First-principles data

When the band of the Si-H stretch of SiH bonded to two Cl and Si (one mode per cell) at the reacting site after the step SiH2Cl2(g) → SiHCl2* + H* (at two neighbouring top atoms (bare Si and bare Si)) on otherwise H-covered Si(111) (1.2 nm² cell) is calculated with r2SCAN+rVV10 (remark: the product may have lower forms), the average length of the bonds undergoing the stretching vibration is 1.480 angstrom and the longitudinal interatomic force constant (Cartesian IFC) of the bond is 17.1 eV/Å².